DFT results

Calculations on MgZnO2 (magnesium zinc oxide) in P3m1, no. 156 ((0001) plane strained biaxially by +3%) with PET-OMat-S (machine-learned potential) yield an E_strain of 11.95 meV/atom and a mean in-plane stress σ∥ (positive = tensile) of 4.788 GPa.
Calculations on titanium dioxide-II in Pbcn, no. 60 (uniaxially strained by +1% along [001]) with PBEsol yield an E_strain of 0.826 meV/atom and a uniaxial tensile stress (negative in compression) of 2.661 GPa.
With r2SCAN, we obtain for Y2TaNbO8 in C2 (+3% uniaxial strain along [010], other dimensions held) an E_strain of 7.488 meV/atom and a uniaxial tensile stress (negative in compression) of 6.471 GPa.
Calculations on B1 lead selenide ((001) plane strained biaxially by -1.6%) with PET-OMat-S (machine-learned potential) yield an E_strain of 5.861 meV/atom and a mean in-plane stress σ∥ (positive = tensile) of -2.067 GPa.
With SevenNet-0 (machine-learned potential), we obtain for hcp Ir in P63/mmc (-3% biaxial strain in the (0001) plane) an E_strain of 34.23 meV/atom and a mean in-plane stress σ∥ (positive = tensile) of -14.15 GPa.
With EAM (force field), we obtain for intermetallic Fe2Co2Pd in I4mm, no. 107 ((100) biaxial strain, ε∥ = +2.25%, ε⊥ = 0) an E_strain of 13.33 meV/atom and a mean in-plane stress σ∥ (positive = tensile) of 7.485 GPa.
Calculations on Ba2SnPbO6 in Fm-3m (-1.6% biaxial strain in the (110) plane) with PBEsol yield an E_strain of 6.833 meV/atom and a mean in-plane stress σ∥ (positive = tensile) of -4.588 GPa.
Calculations on intermetallic Ru2PtNi in P3m1, no. 156 ((0001) plane strained biaxially by -1%) with PET-OMAD-S (machine-learned potential) yield an E_strain of 4.586 meV/atom and a mean in-plane stress σ∥ (positive = tensile) of -5.695 GPa.